Simulation summary

PBEsol ΔSCF on r2SCAN geometries gives an arsenic substitutional on oxygen (As_O) in wurtzite ZnO (P6₃mc, No. 186) (charge -1, atom: O with 4 Zn at 1.95 to 2.00 Å, 3.4 Å from the defect) (remark: such values missed their lab check) an O 1s core-level shift relative to the perfect crystal of -0.56 eV.
r2SCAN ΔSCF predicts that an O atom (neighbours Ga at 1.82 Å (which has 4 O), Zn at 1.95 Å (4 O), In at 2.09 Å (3 O); 2.6 Å from the defect) at an O vacancy (charge 0; the missing O was bonded to 1 In and 3 Zn; nearest metals In at 1.4 Å, Zn at 1.7 Å, Zn at 2.1 Å, Zn at 2.4 Å and Ga at 3.7 Å) in melt-quenched amorphous InGaZnO₄ (quench rate 270 K/ps) (remark: not checked against measurements; a learned potential made the glass) has a ΔEB(O 1s) with respect to the pristine-film O average of 0.34 eV.
r2SCAN ΔSCF gives an O atom (neighbours Zn at 1.92 Å (which has 3 O), Zn at 2.00 Å (5 O), In at 2.08 Å (4 O); 3.13 Å from the defect) at interstitial H (charge -1; as H on metal; nearest metals Zn at 1.6 Å, In at 2.3 Å, In at 2.5 Å, Zn at 2.8 Å and In at 3.1 Å) in amorphous oxide of In and Zn in the atomic ratio 1:2 (remark: not checked against measurements; a learned potential made the glass; the structure isn't a minimum in HSE06; usually not the lowest form at this charge; includes a lasting rearrangement of the glass; without the cell's charged background, about 0.2 eV higher per unit of positive charge) a ΔEB(O 1s) with respect to the pristine-film O average of 0.33 eV.
HSE06 ΔSCF on r2SCAN geometries gives an O atom (neighbours Ga at 1.85 Å (which has 4 O), Ga at 1.88 Å (4 O), Ga at 1.92 Å (4 O); 2.38 Å from the defect) at an O vacancy (charge +2; the missing O was bonded to 3 Ga; nearest metals Ga at 2.4 Å, Ga at 2.4 Å, Ga at 3.0 Å, Ga at 3.2 Å and Ga at 3.5 Å) in amorphous Ga2O3 (remark: not checked against measurements; a learned potential made the glass; includes a lasting rearrangement of the glass; without the cell's charged background, about 0.2 eV higher per unit of positive charge) a ΔEB(O 1s) with respect to the pristine-film O average of 0.75 eV.